DFT results

monoclinic ZrO2, N_O-F_i complex, charge -1, spin 1/2, on the O site with 3 Zr at a mean 2.09 Å, about C1 symmetry, nucleus: F with 1 N at 2.16 Å, 3 Zr at 2.23 to 2.54 Å and 3 O at 2.36 to 2.47 Å, part of the defect, 2.16 Å from the atom with the most spin
functional: r2SCAN on HSE06 geometries
remark: this charge is never the stable one; in a test radical the isotropic part was over 25% off the all-electron value
Fermi contact hyperfine constant for ¹⁹F: 533 MHz
axial component b of the fluorine-19 hyperfine interaction (A∥ = a_iso + 2b): 149 MHz